When monoclinic TaWCo2 (space group P2_1/m) is calculated with DFT (r2SCAN), the W-site bond length averaged over the 7 nearest neighbours is 2.544 angstrom.